| crystal | system | method | remark | result |
|---|---|---|---|---|
| wurtzite GaN with Li on 16.7% of the cation sites and Ta on 16.7% of the cation sites | stress-free, one quasi-random Ga32Li8Ta8N48 cell, single domain | HSE | not checked against measurements; functionals disagree widely | piezoelectric constant e33 0.81 C/m² |
| polar orthorhombic Hf0.5Zr0.5O2 (space group Pca2_1) with 3.12% of the cations replaced by Ca and 6.25% by Ta | stress-free, one quasi-random Zr15Hf14Ta2CaO64 cell, single domain, axis 1 the long one and 3 along the polarization as counted from fluorite | HSE | not checked against measurements | piezoelectric constant e33 -1.31 C/m²; piezoelectric constant e31 -2.04 C/m²; piezoelectric constant e32 -1.59 C/m²; piezoelectric constant e15 -0.30 C/m²; piezoelectric constant e24 0.64 C/m² |
| wz-Al0.67Sc0.33N alloyed with As at an anion fraction of 8.33% | stress-free, one quasi-random Al32Sc16N44As4 cell, single domain | DFT-LDA | not checked against measurements | piezoelectric constant e33 1.89 C/m²; piezoelectric constant e31 -0.60 C/m²; piezoelectric constant e15 -0.27 C/m²; piezoelectric constant e31,f of a clamped film -1.54 C/m² |
| polar orthorhombic Hf0.5Zr0.5O2 (space group Pca2_1) with 9.38% of the cations replaced by Y and 9.38% by V | stress-free, one quasi-random Hf13Zr13Y3V3O64 cell, single domain, axis 1 the long one and 3 along the polarization as counted from fluorite | r2SCAN+rVV10 | not checked against measurements; the polar phase is strongly distorted; functionals disagree widely | piezoelectric constant e33 -1.92 C/m² |